crystal & theory & remark & reaction energy E$_{rxn}$, non-interacting separate adsorbates [eV] \\
\hline
dissociation of adsorbed CH$_3$CHCHC into adsorbed CH$_2$CHCHC and H on Ru(0001) & RPBE//rev-vdW-DF2 & not checked against measurements & -0.26 \\